DFT results

According to DFT (r2SCAN), the Ni-Pd-Al compound NiPdAl [P4/nmm] has an absorption of a small sphere in water (400 to 700 nm) of 19 μm²/μm³ and an absorption of a small sphere in water (700 to 1350 nm) of 7.5 μm²/μm³.
According to DFT (r2SCAN), MgO6Si2Sn [C2/c] has an electron density of states mass of 1.5 m_e, an effective density of conduction states at 300 K of 4.4e+19 per cm³, a distance to the next conduction band of 0.33 eV, a hole mass of 6.8 m_e, a hole density of states mass of 9.1 m_e and an effective density of valence states at 300 K of 6.9e+20 per cm³.
At the DFT (r2SCAN) level, GeNi2S3 [Cc] shows a net magnetic moment of 0.0 μB/atom.
According to DFT (r2SCAN), the copper vanadium telluride CuV2Te4 [Pm] has an electrons per atom (filled shells, Te 5p) of 4.5 and a band centre from the Fermi level (filled shells, Te 5p) of -2.75 eV.